DFT results

Crystal, Symmetry, Method, Calculated Eg^dir [eV]
Cd₅HgSTe₅, Cm, PBE0@PBE, 1.750
SiGe, P3m1, HSE06 hybrid DFT, 1.405
marcasite-type OsP2, Pnnm, HSE06 hybrid DFT, 1.905
tetragonal PbTiO3, P4mm, GW (G0W0 from PBE), 3.903